First-principles data

FeCoNiPt [Pmmm] was studied in r2SCAN, where its interband imaginary permittivity ε″ at 0.5 eV equals 28, its interband imaginary permittivity ε″ at 0.75 eV equals 18, its interband imaginary permittivity ε″ at 1 eV equals 21, its interband imaginary permittivity ε″ at 1.25 eV equals 33, its interband imaginary permittivity ε″ at 1.5 eV equals 35 and its interband imaginary permittivity ε″ at 2 eV equals 32.

Within r2SCAN, HfZrNiP [P21/m] is found to have an interband imaginary permittivity ε″ at 3 eV of 13 and an interband imaginary permittivity ε″ at 5 eV of 11.